compound  case  theory  remark  result
gaseous Ti(NMe2)2(OH)⁻  singlet, anion of: bis(dimethylamido)(hydroxo)titanium  ωB97X-D3(BJ)  a ground state's spin is unsure  r(Ti-N) (center to ligand) 1.981 angstrom; distance between the titanium and oxygen atoms 1.908 angstrom; bond angle ∠(N–Ti–N) 116 °; smallest N–Ti–O bond angle 120 °; maximum N-Ti-O angle 123 °
gaseous Ti(NEtMe)3  name: tris(ethylmethylamido)titanium  ωB97X-D3(BJ)  -  r(Ti-N) (center to ligand) 1.923 angstrom; smallest nitrogen–titanium–nitrogen angle 119 °; θ$_{max}$(N–Ti–N) 122 °
second transition state in the aqueous cleavage of the Ti-N bond of Ti(OH)3-NHTi(OH)3 (a cluster model of the oxidised surface of a nitride of Ti) by HO2⁻ (keeping its O-O bond)  3 further explicit waters, etchant at 1 mol/L, a path on which the metal first binds the new group; at this point: 2 H transfers  B3LYP-D4/C-PCM  -  titanium–nitrogen separation along the bond to the leaving group 2.185 angstrom; magnitude of the imaginary wavenumber 625 cm⁻¹
gas-phase protolysis Ti(N(CH3)2)4 + N2H4 → Ti(N(CH3)2)3(NH2NH) + HN(CH3)2  -  ωB97X-D3(BJ)  -  newly formed Ti–N bond distance in product 1 1.92 angstrom; Mayer bond order of the new Ti-N bond in the first product 1.14; Ti Hirshfeld charge (first product) 0.48 e; length of the newly formed H–N bond in the second product 1.01 angstrom; BO_Mayer(H–N) of the new bond in product 2 0.98
intermediate in the aqueous cleavage of the Ti-N bond of Ti(OH)3-NHTi(OH)3 (a cluster model of the oxidised surface of a nitride of Ti) by H2PO4⁻  3 further explicit waters, etchant at 1 mol/L, a path on which the metal first binds the new group; at this point: with the bond whole and a new group other than water on the metal  B3LYP-D4/C-PCM  -  titanium–nitrogen separation along the bond to the leaving group 2.154 angstrom
reactant complex of the gas-phase ligand exchange Ti(N(CH3)2)2Cl2 + AlH3 → TiH(N(CH3)2)Cl2 + AlH2(N(CH3)2)  singlet state  ωB97X-D3(BJ)  -  Ti–N distance (bond broken in the reaction) 1.84 angstrom; titanium-nitrogen bond order from Mayer analysis for the bond that the reaction breaks 1.26; Al–H distance (bond broken in the reaction) 1.66 angstrom; aluminum-hydrogen bond order from Mayer analysis for the bond that the reaction breaks 0.52; r_Ti–H (bond formed during the reaction) 1.87 angstrom; Mayer bond order (MBO) of the Ti–H bond created during the reaction 0.39
aqueous Ti(OOH)(OH)2-NHTi(OH)3  before any attack on the bond shown by the dash, its lowest tautomer has a proton moved  B3LYP-D4/C-PCM  -  titanium–nitrogen separation along the bond to the leaving group 2.068 angstrom
homogeneous gas-phase conversion of TiCl$_4$ to Ti(N(CH$_3$)$_2$)Cl$_3$ by ligand exchange with Al(N(CH$_3$)$_2$)3 releasing Al(N(CH$_3$)$_2$)2Cl  -  ωB97X-D3(BJ)  -  newly formed Ti–N bond distance in product 1 1.81 angstrom; Mayer bond order of the new Ti-N bond in the first product 1.24; Ti Hirshfeld charge (first product) 0.43 e; length of the newly formed Al–Cl bond in the second product 2.10 angstrom; BO_Mayer(Al–Cl) of the new bond in product 2 1.13; q(Al) (Hirshfeld, second product) 0.57 e
the third transition state in the aqueous cleavage of the Ti-N bond of Ti(OOH)(OH)2-NHTi(OH)3 (a cluster model of titanium nitride in peroxide) by H3PO4  3 further explicit waters, etchant at 1 mol/L, a path on which the metal first binds the new group; at this point: Ti-N breaks  B3LYP-D4/C-PCM  -  titanium–nitrogen separation along the bond to the leaving group 3.067 angstrom; magnitude of the imaginary wavenumber 51 cm⁻¹
third intermediate in the aqueous cleavage of the Ti-N bond of Ti(OH)3-NH2 (a cluster model of the oxidised surface of a nitride of Ti) by H2O2 (keeping its O-O bond)  3 further explicit waters, etchant at 1 mol/L, a path on which the metal first binds the new group; at this point: with the bond whole and a new group other than water on the metal  B3LYP-D4/C-PCM  -  titanium–nitrogen separation along the bond to the leaving group 2.211 angstrom
first transition state in the aqueous cleavage of the Ti-N bond of Ti(OH)3-NH2 (a cluster model of the oxidised surface of a nitride of Ti) by HO2⁻ (keeping its O-O bond)  3 further explicit waters, etchant at 1 mol/L, a path on which the metal first binds the new group; at this point: Ti-O forms  B3LYP-D4/C-PCM  -  titanium–nitrogen separation along the bond to the leaving group 2.210 angstrom; magnitude of the imaginary wavenumber 60 cm⁻¹; Ti···O distance for the bond being formed 3.360 angstrom; angle between the forming bond and the leaving-group bond 71 °
second transition state in the aqueous cleavage of the Ti-N bond of Ti(OH)3-NHTi(OH)3 (a cluster model of the oxidised surface of a nitride of Ti) by H2O2 (keeping its O-O bond)  3 further explicit waters, etchant at 1 mol/L, a path on which the metal first binds the new group; at this point: H transfer  B3LYP-D4/C-PCM  -  titanium–nitrogen separation along the bond to the leaving group 2.125 angstrom; magnitude of the imaginary wavenumber 433 cm⁻¹
product complex of the gas-phase protolysis Ti(N(CH3)2)3Cp + HCl → Ti(N(CH3)2)2CpCl + HN(CH3)2  singlet state  ωB97X-D3(BJ)  -  Ti–N distance (bond broken in the reaction) 2.48 angstrom; titanium-nitrogen bond order from Mayer analysis for the bond that the reaction breaks 0.33; H–Cl distance (bond broken in the reaction) 2.11 angstrom; hydrogen-chlorine bond order from Mayer analysis for the bond that the reaction breaks 0.12; r_Ti–Cl (bond formed during the reaction) 2.51 angstrom; Mayer bond order (MBO) of the Ti–Cl bond created during the reaction 0.86
gaseous Ti(NMe2)(OiPr)3  -  PBE0-D3(BJ)  -  Ti-N internuclear separation (center-ligand) 1.888 angstrom; Ti-O internuclear separation (center-ligand) 1.796 angstrom; intrinsic atomic orbital partial charge on the central titanium 1.44 e; Bader charge of the central Ti atom 2.26 e
first transition state in the aqueous cleavage of the Ti-N bond of Ti(OOH)(OH)2-NHTi(OH)3 (a cluster model of titanium nitride in peroxide) by HF with H3O⁺  3 further explicit waters, etchant at 1 mol/L, its parts already together, a path on which the metal first binds the new group; at this point: Ti-F forms and H transfer  B3LYP-D4/C-PCM  -  titanium–nitrogen separation along the bond to the leaving group 2.114 angstrom; magnitude of the imaginary wavenumber 125 cm⁻¹; Ti···F distance for the bond being formed 2.499 angstrom; angle between the forming bond and the leaving-group bond 77 °
gaseous Ti(NEtMe)4  -  PBE0-D3(BJ)  -  Ti-N internuclear separation (center-ligand) 1.903 angstrom; intrinsic atomic orbital partial charge on the central titanium 1.32 e; Bader charge of the central Ti atom 2.12 e
gaseous Ti(NHMe)(OMe)3  name: trimethoxo(methylamido)titanium  ωB97X-D3(BJ)  -  distance between the titanium and nitrogen atoms 1.882 angstrom; shortest Ti–O bond length (central atom to ligand) 1.790 angstrom; maximum centre-to-ligand Ti–O distance 1.801 angstrom; smallest N–Ti–O bond angle 108 °; maximum N-Ti-O angle 110 °; smallest oxygen–titanium–oxygen angle 105 °
second transition state in the aqueous cleavage of the Ti-N bond of Ti(NH2)3-NHTi(NH2)3 (a cluster model of a nitrogen-rich nitride of Ti) by HF with H3O⁺  3 further explicit waters, etchant at 1 mol/L, its parts already together, a path on which the metal first binds the new group; at this point: 2 H transfers  B3LYP-D4/C-PCM  -  titanium–nitrogen separation along the bond to the leaving group 2.145 angstrom; magnitude of the imaginary wavenumber 944 cm⁻¹
the transition state in the aqueous cleavage of the Ti-N bond of Ti(OOH)(OH)2-NHTi(OH)3 (a cluster model of titanium nitride in peroxide) by acid hydrolysis with H3O⁺  3 further explicit waters, etchant at 1 mol/L, hydrolysis; at this point: Ti-N breaks  B3LYP-D4/C-PCM  -  titanium–nitrogen separation along the bond to the leaving group 2.963 angstrom; magnitude of the imaginary wavenumber 76 cm⁻¹
gaseous Ti(NMe2)(OH)3  -  PBE0-D3(BJ)  -  Ti-N internuclear separation (center-ligand) 1.874 angstrom; Ti-O internuclear separation (center-ligand) 1.816 angstrom; intrinsic atomic orbital partial charge on the central titanium 1.51 e; Bader charge of the central Ti atom 2.29 e
second intermediate in the aqueous cleavage of the Ti-N bond of Ti(OH)3-NH2 (a cluster model of the oxidised surface of a nitride of Ti) by HCl  3 further explicit waters, etchant at 1 mol/L, its parts already together, a path on which the metal first binds the new group; at this point: with the bond whole and a new group other than water on the metal  B3LYP-D4/C-PCM  -  titanium–nitrogen separation along the bond to the leaving group 2.186 angstrom; length of the new Ti-Cl bond 2.457 angstrom; ∠(new ligand–central atom–leaving group) 86 °
product complex of the gas-phase protolysis Ti(N(CH3)2)4 + N2H4 → Ti(N(CH3)2)3(NH2NH) + HN(CH3)2  singlet state  ωB97X-D3(BJ)  -  Ti–N distance (bond broken in the reaction) 2.36 angstrom; titanium-nitrogen bond order from Mayer analysis for the bond that the reaction breaks 0.31; H–N distance (bond broken in the reaction) 2.61 angstrom; hydrogen-nitrogen bond order from Mayer analysis for the bond that the reaction breaks 0.00; r_Ti–N (bond formed during the reaction) 1.96 angstrom; Mayer bond order (MBO) of the Ti–N bond created during the reaction 1.04
transition state in the aqueous cleavage of the Ti-N bond of Ti(NH2)3-NHTi(NH2)3 (a cluster model of a nitrogen-rich nitride of Ti) by acid hydrolysis with H3O⁺  3 further explicit waters, etchant at 1 mol/L, hydrolysis; at this point: Ti-N breaks  B3LYP-D4/C-PCM  -  titanium–nitrogen separation along the bond to the leaving group 3.443 angstrom; magnitude of the imaginary wavenumber 55 cm⁻¹
second intermediate in the aqueous cleavage of the Ti-N bond of Ti(OH)3-NH2 (a cluster model of the oxidised surface of a nitride of Ti) by H3PO4  3 further explicit waters, etchant at 1 mol/L, a path on which the metal first binds the new group; at this point: with the bond whole and a new group other than water on the metal  B3LYP-D4/C-PCM  -  titanium–nitrogen separation along the bond to the leaving group 2.163 angstrom